DFT results

formula  symmetry  method  result
Ti3CoPd2  P4/mmm, tetragonal  r²SCAN + SOC  cobalt orbital moment m_orb for S ∥ c 0.041 μB; palladium orbital moment m_orb for S ∥ c 0.001 μB; Co orbital moment for magnetization along the a axis 0.042 μB; Pd orbital moment for magnetization along the a axis -0.002 μB
TiVRuSn  F-43m, cubic  DFT-r2SCAN  reflectance at a wavelength of 450 nm 59 %; reflectance at a wavelength of 550 nm 57 %; reflectance at a wavelength of 633 nm 54 %; reflectance at a wavelength of 650 nm 54 %
LiCa3OsO6  R-3c, rhombohedral  DFT-r2SCAN  osmium 5d occupation number per atom 5.3; occupied Os 5d band center relative to the valence band maximum -4.47 eV; oxygen 2p occupation number per atom 5.2; occupied O 2p band center relative to the valence band maximum -3.32 eV
TlCuHg2F8  P-1, triclinic  r²SCAN+U  density of states at the Fermi level with spin-orbit coupling 0.05 per eV per atom
CaMn3V4O12  C2/m  r²SCAN+U  stiffness coefficient c46 -2.1 GPa
YBi(PO4)2  I-4m2, tetragonal  DFT-r2SCAN  average Bader volume per Y atom 12.1 Å3; average Bader volume per Bi atom 15.6 Å3; average Bader volume per P atom 2.8 Å3; average Bader volume per O atom 14.6 Å3
BaAg2In3  C2/m, monoclinic  DFT-r2SCAN  atomic volume 26.3 Å3/atom
Ra4PoI5  Immm, orthorhombic  r²SCAN+rVV10  ε″ (interband, 3 eV) 0.15; ε″ (interband, 5 eV) 3.1
Hf4Ni3Al16  P4/mmm  DFT-r2SCAN  L* 79; CIE 1976 a* coordinate 0.00; CIELAB b* 1; C*_ab 1
YInTe2  R-3m, rhombohedral  r²SCAN+rVV10  ε″ (interband, 0.5 eV) 0.00; ε″ (interband, 0.75 eV) 0.00; ε″ (interband, 1 eV) 0.00; ε″ (interband, 1.25 eV) 0.07; ε″ (interband, 1.5 eV) 0.26; ε″ (interband, 2 eV) 2.7
Sc4Pd2AgZn  R-3m, rhombohedral  DFT-r2SCAN  spectral position of the reflectivity minimum 480 nm; reflectance at the dip 26 %
RbNa2BiF6  R3, rhombohedral  r²SCAN shifted to the HSE06 gap  n(E ⊥ c) at 589 nm 1.55; RI at 589 nm (along c) 1.52
Ba3HfF10  Cmcm, orthorhombic  DFT-r2SCAN  electron effective mass m_n* (density of states) 6.3 m₀; N_C (300 K) 4e+20 cm⁻³; energy separation to the next conduction band 0.01 eV; hole effective mass 16 m₀; DOS effective mass m*_DOS (holes) 12 m₀; valence band effective density of states N_v at 300 K 1.1e+21 cm⁻³
CoCm2(SO4)2(TeO3)2  P-1, triclinic  r²SCAN+U  electron effective mass m_n* (density of states) 8.9 m₀; N_C (300 K) 6.6e+20 cm⁻³; gap to the next-higher conduction band in the same spin channel 0.32 eV; energy distance to the bottom of the conduction band of opposite spin 0.40 eV; hole effective mass 12 m₀; DOS effective mass m*_DOS (holes) 7.5 m₀
Y4Co3Cu  Pmm2, orthorhombic  DFT-r2SCAN  largest sphere-integrated spin magnetisation 1.52 μB
Hf6Pt7Al16  Fm-3m, cubic  DFT-r2SCAN  density of states at the Fermi level with spin-orbit coupling 0.25 per eV per atom; atomization energy per atom with SOC 5.42 eV/atom
ScFe4Al  F-43m, cubic  DFT-r2SCAN  logarithmic volume derivative of the magnetic moment 1.28; bulk modulus (K) 103 GPa
Rb2SnTe5  I4/mcm, tetragonal  r²SCAN+rVV10  electric field gradient V_zz at Sn -3.51 ×10²¹ V/m²; η_Q(Sn) 0.01
C16H12I2MnN8  C2/c, monoclinic  r²SCAN+rVV10  absolute value of eQV_zz/h at the iodine nucleus 286 MHz; highest I NQR frequency 85.3 MHz
Zr6RhPd  R-3, rhombohedral  DFT-r2SCAN  ΔH_f -0.31 eV/atom
BiCrO4  Cmcm, orthorhombic  r²SCAN+U  crystallographic density D_x 5.95 g/cm3
Ag2Mg3Cl8  C2/m, monoclinic  DFT-r2SCAN  hole effective mass along [010] 1.2 m₀; hole effective mass along the a axis 3.5 m₀
BiFe2GaO6  C2/c, monoclinic  r²SCAN+U  abs(m_spin) on Fe (SOC) 3.82 μB
YMgAgAl  F-43m, cubic  DFT-r2SCAN  atomic volume 21.0 Å3/atom